Calculated properties

DFT-r2SCAN gives (111) cleavage through a layer of substitutional Sc on Cu sites in Cu (copper) in Fm-3m (1 Sc per 4 primitive in-plane unit cells (planar density 4.52 × 10¹⁴ cm⁻²), electrically neutral cell, fracture plane between layers initially 2.06 Å apart) a rigid decohesion energy at an opening of 0.25 Å of 0.244 J/m², a rigid decohesion energy at an opening of 0.45 Å of 0.614 J/m², a rigid decohesion energy at an opening of 0.5 Å of 0.714 J/m², a rigid decohesion energy at an opening of 0.65 Å of 1.009 J/m², a rigid decohesion energy at an opening of 0.9 Å of 1.459 J/m² and a rigid decohesion energy at an opening of 1.4 Å of 2.117 J/m².
DFT-r2SCAN predicts that brittle cleavage on a (111) plane containing an interstitial hydrogen layer in Si (silicon) in Fd-3m (1 H per primitive in-plane unit cell (planar density 7.8 × 10¹⁴ cm⁻²), electrically neutral cell, fracture plane between layers originally 2.36 Å apart) (remark: the guests' form in the crystal is probably only metastable) has a rigid decohesion energy at an opening of 0.25 Å of 0.108 J/m², a rigid decohesion energy at an opening of 0.36 Å of 0.185 J/m², a rigid decohesion energy at an opening of 0.45 Å of 0.249 J/m², a rigid decohesion energy at an opening of 0.65 Å of 0.329 J/m², a rigid decohesion energy at an opening of 0.9 Å of 0.401 J/m² and a rigid decohesion energy at an opening of 1.4 Å of 0.466 J/m².
DFT-r2SCAN gives brittle cleavage on a (111) plane containing an interstitial hydrogen layer in Al (aluminum) in Fm-3m (1 H per primitive in-plane unit cell (planar density 14.52 × 10¹⁴ cm⁻²), electrically neutral cell, fracture plane between layers originally 2.30 Å apart) (remark: the guests by themselves already part the crystal) a rigid decohesion energy at an opening of 2.2 Å of 1.749 J/m² and an energy per unit area to pull the two halves far apart without relaxation of 1.929 J/m².
DFT-PBEsol predicts that (0001) cleavage through a layer of substitutional Mg on Co sites in Co (cobalt) in P6_3/mmc (1 Mg per 4 primitive in-plane unit cells (planar density 4.78 × 10¹⁴ cm⁻²), electrically neutral cell, fracture plane between layers initially 1.98 Å apart) has a rigid decohesion energy at an opening of 0.25 Å of 0.367 J/m², a rigid decohesion energy at an opening of 0.45 Å of 0.947 J/m², a rigid decohesion energy at an opening of 0.55 Å of 1.267 J/m², a rigid decohesion energy at an opening of 0.65 Å of 1.587 J/m², a rigid decohesion energy at an opening of 0.9 Å of 2.332 J/m² and a rigid decohesion energy at an opening of 1.4 Å of 3.434 J/m².
DFT-r2SCAN predicts that brittle cleavage on a (111) plane containing an interstitial hydrogen layer in Rh (rhodium metal) in Fm-3m (1 H per 4 primitive in-plane unit cells (planar density 4.0 × 10¹⁴ cm⁻²), electrically neutral cell, fracture plane between layers initially 2.19 Å apart) has a rigid decohesion energy at an opening of 0.25 Å of 0.424 J/m², a rigid decohesion energy at an opening of 0.45 Å of 1.030 J/m², a rigid decohesion energy at an opening of 0.65 Å of 1.649 J/m², a rigid decohesion energy at an opening of 0.9 Å of 2.322 J/m², a rigid decohesion energy at an opening of 1.4 Å of 3.235 J/m² and a rigid decohesion energy at an opening of 2.2 Å of 3.852 J/m².